Simulation summary

r²SCAN predicts that a random alloy of Ti0.7Mn2.3AlC [Pm-3m] has a mean sizes of spin moments in atomic spheres (Mn) of 2.87 μB, a mean sizes of spin moments in atomic spheres (Ti) of 0.13 μB, a mean sizes of spin moments in atomic spheres (Al) of 0.05 μB and a mean sizes of spin moments in atomic spheres (C) of 0.07 μB.

r²SCAN gives a configurationally random alloy of V5S2Se2 [I4/m, no. 87] (remark: The cell didn't keep the structure that is given, since the atoms of one kind of site moved 0.16 Å together, so its values are those of a distorted form) a mean sizes of spin moments in atomic spheres (V) of 1.84 μB.